DFT results

Task: estimate the r2SCAN result for ordered BeCdZn0.5Hg0.5S3 in Cm ([100]–[010] shear strain: +1.5%).
Answer: lowest zone-centre optic mode frequency (negative when imaginary) 25.01 cm^-1, ε_∞ (isotropic average) 5.786 and n_avg (long-wavelength limit, mean over directions) 2.405

Q: What does PBEsol give for RbLiMgSe2 in I-4m2?
A: The lowest zone-centre optic mode frequency (negative when imaginary) is 54.10 cm^-1, the ε_∞ (isotropic average) is 4.342, the directionally averaged lattice thermal conductivity κ_L at room temperature is 1.447 W m⁻¹ K⁻¹, the κ_lat ⊥ c at room temperature is 1.797 W m⁻¹ K⁻¹, the lattice thermal conductivity in the c direction at room temperature is 0.749 W m⁻¹ K⁻¹ and the κ_l,avg (300 K, no isotope scattering) is 1.489 W m⁻¹ K⁻¹.

Q: What does r2SCAN give for Si3C2 in Cm?
A: The lowest zone-centre optic mode frequency (negative when imaginary) is 166.6 cm^-1.

Q: What does PBE0-1/3+SOC give for Ba2MgCl6 in P-62m?
A: The lowest zone-centre optic mode frequency (negative when imaginary) is -45.56 cm^-1.

Task: estimate the SevenNet-l3i5 (machine-learned potential) result for PtAg3Zn4 in P4/mmm.
Answer: lowest zone-centre optic mode frequency (negative when imaginary) 31.76 cm^-1

Task: estimate the PBEsol result for MgAs2 in I4122 (at 3 GPa).
Answer: lowest zone-centre optic mode frequency (negative when imaginary) 70.08 cm^-1

Q: What does PBEsol give for ScSbO4 in Cmmm?
A: The lowest zone-centre optic mode frequency (negative when imaginary) is 116.3 cm^-1, the ε_∞ (isotropic average) is 4.605, the directionally averaged lattice thermal conductivity κ_L at room temperature is 29.38 W m⁻¹ K⁻¹, the κ_l,avg (300 K, no isotope scattering) is 29.53 W m⁻¹ K⁻¹ and the n_avg (long-wavelength limit, mean over directions) is 2.146.

Q: What does PBEsol give for WPt3In2 in P4/mmm?
A: The lowest zone-centre optic mode frequency (negative when imaginary) is 35.14 cm^-1.